DFT results

With r²SCAN+U, we obtain for VH2P3O10 [P21/c, No. 14] an average Bader volume of V of 7.9 Å3, an average Bader volume of H of 1.6 Å3, an average Bader volume of P of 2.8 Å3 and an average Bader volume of O of 16.3 Å3. With r2SCAN, we obtain for InAu2Sc [Fm-3m, No. 225] an average Bader volume of Sc of 10.9 Å3, an average Bader volume of Au of 24.0 Å3 and an average Bader volume of In of 17.6 Å3. With r²SCAN+rVV10, we obtain for TlKFr2Cl6 [Fm-3m, No. 225] an average Bader volume of Fr of 45.6 Å3, an average Bader volume of K of 18.8 Å3, an average Bader volume of Tl of 17.0 Å3 and an average Bader volume of Cl of 34.5 Å3. Calculations on Al2La2Si [Cmcm, No. 63] with r2SCAN yield an average Bader volume of La of 25.4 Å3, an average Bader volume of Al of 21.7 Å3 and an average Bader volume of Si of 33.7 Å3. Calculations on C15H18O4S [P-1, No. 2] with r²SCAN+rVV10 yield an average Bader volume of C of 9.5 Å3, an average Bader volume of H of 6.5 Å3, an average Bader volume of O of 15.1 Å3 and an average Bader volume of S of 6.8 Å3. Calculations on PdFeSb6 [C2/m, No. 12] with r2SCAN yield an average Bader volume of Fe of 13.5 Å3, an average Bader volume of Pd of 20.1 Å3 and an average Bader volume of Sb of 27.1 Å3. With r2SCAN, we obtain for MoNb3Ta [Cm, No. 8] an average Bader volume of Ta of 17.7 Å3, an average Bader volume of Nb of 17.0 Å3 and an average Bader volume of Mo of 18.7 Å3. With r2SCAN, we obtain for Sc4Ni2RuGa [R-3m] an average Bader volume of Sc of 10.9 Å3, an average Bader volume of Ni of 20.3 Å3, an average Bader volume of Ru of 25.2 Å3 and an average Bader volume of Ga of 23.8 Å3. With r2SCAN, we obtain for Ni5MgSb [P4/mmm, No. 123] an average Bader volume of Mg of 4.8 Å3, an average Bader volume of Ni of 13.7 Å3 and an average Bader volume of Sb of 19.9 Å3. Calculations on TcMg2N3 [P-1, No. 2] with r2SCAN yield an average Bader volume of Mg of 4.9 Å3, an average Bader volume of Tc of 11.8 Å3 and an average Bader volume of N of 16.0 Å3. Calculations on CuPd5Ni4 [P4/mmm, No. 123] with r2SCAN yield an average Bader volume of Ni of 10.8 Å3, an average Bader volume of Pd of 15.1 Å3 and an average Bader volume of Cu of 11.1 Å3. With r2SCAN, we obtain for In3PdNa3O8 [R-3m, No. 166] an average Bader volume of Na of 8.1 Å3, an average Bader volume of Pd of 11.2 Å3, an average Bader volume of In of 12.1 Å3 and an average Bader volume of O of 14.9 Å3. With r²SCAN+rVV10, we obtain for VCeSb3 [Pbcm, No. 57] an average Bader volume of Ce of 21.8 Å3, an average Bader volume of V of 12.6 Å3 and an average Bader volume of Sb of 30.4 Å3. Calculations on SnDy2S5 [Pbam, No. 55] with r2SCAN yield an average Bader volume of Dy of 15.4 Å3, an average Bader volume of Sn of 14.5 Å3 and an average Bader volume of S of 24.2 Å3. Calculations on Bi3LiO4Cl2 [Amm2, No. 38] with r2SCAN yield an average Bader volume of Li of 3.7 Å3, an average Bader volume of Bi of 19.6 Å3, an average Bader volume of O of 14.2 Å3 and an average Bader volume of Cl of 30.5 Å3. Calculations on In4Sn3Bi2 [C2/m] with r²SCAN+rVV10 yield an average Bader volume of In of 25.6 Å3, an average Bader volume of Sn of 28.9 Å3 and an average Bader volume of Bi of 33.9 Å3. With r2SCAN, we obtain for FeZrGe3 [Pbcm, No. 57] an average Bader volume of Zr of 14.4 Å3, an average Bader volume of Fe of 11.9 Å3 and an average Bader volume of Ge of 19.0 Å3. With r²SCAN+U, we obtain for terbium ferroborate (TbFe3(BO3)4) [P3121, No. 152] an average Bader volume of Tb of 13.9 Å3, an average Bader volume of Fe of 7.6 Å3, an average Bader volume of B of 1.5 Å3 and an average Bader volume of O of 13.0 Å3. With r2SCAN, we obtain for ZnMn2N [R3m, No. 160] an average Bader volume of Mn of 11.0 Å3, an average Bader volume of Zn of 16.1 Å3 and an average Bader volume of N of 10.0 Å3. Calculations on CdKPO4 [Cmcm, No. 63] with r2SCAN yield an average Bader volume of K of 16.4 Å3, an average Bader volume of Cd of 15.6 Å3, an average Bader volume of P of 2.8 Å3 and an average Bader volume of O of 14.7 Å3. With r2SCAN, we obtain for Ru2Mn [Cmcm, No. 63] an average Bader volume of Mn of 10.7 Å3 and an average Bader volume of Ru of 14.8 Å3. With r2SCAN, we obtain for Na3As [P63/mmc] an average Bader volume of Na of 11.6 Å3 and an average Bader volume of As of 63.9 Å3. Calculations on WIn6O12 [R-3, No. 148] with r2SCAN yield an average Bader volume of In of 11.8 Å3, an average Bader volume of W of 8.7 Å3 and an average Bader volume of O of 12.9 Å3. Calculations on V2HgO2F8 [P-1, No. 2] with r²SCAN+rVV10 yield an average Bader volume of Hg of 16.6 Å3, an average Bader volume of V of 6.4 Å3, an average Bader volume of O of 15.7 Å3 and an average Bader volume of F of 12.8 Å3. Calculations on LiIBr5 [P-1] with r²SCAN+rVV10 yield an average Bader volume of Li of 4.2 Å3, an average Bader volume of I of 31.1 Å3 and an average Bader volume of Br of 36.7 Å3. With r2SCAN, we obtain for Ti2ZrScSb2 [I4mm, No. 107] an average Bader volume of Sc of 12.5 Å3, an average Bader volume of Zr of 18.0 Å3, an average Bader volume of Ti of 14.7 Å3 and an average Bader volume of Sb of 32.6 Å3. Calculations on In2Ce [Imma, No. 74] with r2SCAN yield an average Bader volume of Ce of 25.3 Å3 and an average Bader volume of In of 29.0 Å3. With r2SCAN, we obtain for In2CoMg [Cmcm, No. 63] an average Bader volume of Mg of 7.0 Å3, an average Bader volume of Co of 20.4 Å3 and an average Bader volume of In of 24.5 Å3. Calculations on YScW2N6 [C2/c] with r2SCAN yield an average Bader volume of Y of 13.1 Å3, an average Bader volume of Sc of 9.6 Å3, an average Bader volume of W of 12.6 Å3 and an average Bader volume of N of 17.0 Å3. Calculations on LiAcCd2O4 [Cmcm] with r2SCAN yield an average Bader volume of Li of 2.8 Å3, an average Bader volume of Cd of 14.5 Å3, an average Bader volume of Ac of 20.7 Å3 and an average Bader volume of O of 13.8 Å3. With r²SCAN+rVV10, we obtain for C12H9InO6 [Pmc21, No. 26] an average Bader volume of In of 11.7 Å3, an average Bader volume of H of 4.8 Å3, an average Bader volume of C of 9.6 Å3 and an average Bader volume of O of 15.8 Å3. Calculations on AgIn5O8 [F-43m] with r2SCAN yield an average Bader volume of Ag of 20.6 Å3, an average Bader volume of In of 12.7 Å3 and an average Bader volume of O of 13.8 Å3.